DFT results

When Hf$_{5}$Ni$_{8}$Ga$_{3}$ (space group Pm$\bar{3}$m) is calculated with PBE, the density is 11.05 g/cm3, the decomposition energy (negative if stable) is 115 meV per atom, the cohesive energy (E$_{coh}$) is 5.34 eV per atom and the total DOS at the Fermi energy is 0.68 per eV per atom.